Simulation summary

With r²SCAN, we obtain for Sc3ZnAl7Ge in P-1, #2 a minimum over directions of the r2SCAN phonon-limited resistivity ρ at 300 K of 10.83 μΩ cm, a resistivity anisotropy ρ_max/ρ_min (r2SCAN) of 1.11, a ρ_ph(77 K) from Ziman's formula with r2SCAN of 1.16 μΩ cm, a temperature coefficient of the phonon-limited resistivity at 300 K in r2SCAN of 0.394 % per K, a r2SCAN Drude scattering time τ at 300 K of 15.3 fs and a r2SCAN plasma frequency of 5.30 eV. Calculations on Pd2HfS6 in R-3m, #166 with r2SCAN+rVV10 yield a calculated E_gap of 0.2 eV. Calculations on AlSi3C3N in P3m1, #156 (temperature: 300) with Boltzmann equation in r2SCAN yield a direction-averaged lattice contribution to the thermal conductivity at 300 K from Boltzmann transport theory at the r2SCAN level of 310.51 W/(m·K), a lowest directional κ_L at 300 K (r2SCAN) of 229.5 W/(m·K), a max/min LTC anisotropy at 300 K (DFT-r2SCAN + BTE) of 1.53, a r2SCAN Boltzmann-equation mean phonon linewidth relative to frequency at 300 K of 0.15 % and an off-diagonal share of the lattice thermal conductivity at 300 K from r2SCAN Boltzmann transport of 0.04 %. Calculations on MgCdZn2Te4 in Pm, #6 with DD-r2SCANH with spin-orbit coupling yield an offset of the lowest direct gap above the band gap computed with DD-r²SCANH of 0.00 eV.